First-principles data

rev-vdW-DF2 run on W2O3S3 in Cmm2, at 2 GPa finished: density of states within about 0.2 eV of the Fermi level = 0.125 states/eV per atom
DFT (LDA) run on VSnTiSe6 in P3m1 (remark: doubtful: it includes the strain energy of another functional's geometry) finished: formation energy = -0.6 eV per atom
DFT-PBEsol run on Zr3Al3C5 in P6_3/mmc, -2.4% (11-20) biaxial strain finished: strain normal to the (11-20) plane = 1.334 %
MS2 run on HfGeO4 in Cmmm (remark: doubtful: it includes the strain energy of another functional's geometry) finished: formation energy = -2.7 eV per atom
DFT-PBEsol run on ZrPtSi in P4/nmm finished: density = 9.075 g/cm³, mean distance to the nearest neighbour = 2.634 Å
DFT-PBEsol run on MnOsSn in P6_3/mmc finished: density = 12.77 g/cm³, mean distance to the nearest neighbour = 2.631 Å, lattice constant a = 4.498 Å, mean distance from the Os site to its 11 nearest neighbours = 2.796 Å
DFT-PBE run on wurtzite ZnSe finished: bulk modulus = 57 GPa [observed: ZnSe (zincblende, F-43m): bulk modulus = 62 GPa (ultrasonic)]
DFT-HSE06 run on InAl2GaAs3Sb in P1 finished: computed smallest direct gap = 1.185 eV